First-principles data

r2SCAN predicts that V8Pd (space group I4/mmm) (at 1.5 GPa) (remark: without LO-TO splitting) has a highest optical phonon frequency at Γ of 335 cm-1.
rVV10 predicts that Ge2SeTe (space group R3m) (+1.5% uniaxial strain along [1-100]) (remark: without LO-TO splitting) has a highest optical phonon frequency at Γ of 196 cm-1.
rVV10 predicts that InGa3Te3Se (space group P3m1) (-0.75% biaxial strain in the (0001) plane) (remark: without LO-TO splitting) has a highest optical phonon frequency at Γ of 269 cm-1.
PET-OMAD-S (machine-learned potential) gives monoclinic ordered InP0.4As0.6 (space group Cm, No. 8) (remark: without LO-TO splitting) a highest optical phonon frequency at Γ of 315 cm-1.
PBEsol predicts that C15 NbCr2 (space group Fd-3m, No. 227) (under uniaxial strain of +2.4% in the [110] direction, other dimensions fixed) (remark: without LO-TO splitting) has a highest optical phonon frequency at Γ of 397 cm-1.
r2SCAN gives cubic monocalcium silicate perovskite (space group Pm-3m, No. 221) ((110) plane strained biaxially by +4.5%, remaining dimensions unchanged) (remark: without LO-TO splitting) a highest optical phonon frequency at Γ of 661 cm-1.
r2SCAN gives SrPb5Se6 (space group C2/m) (at 1.5 GPa) (remark: without LO-TO splitting) a highest optical phonon frequency at Γ of 153 cm-1.
SOGGA11 predicts that cubic ScZr3N (space group Pm-3m, No. 221) (remark: without LO-TO splitting) has a highest optical phonon frequency at Γ of 449 cm-1.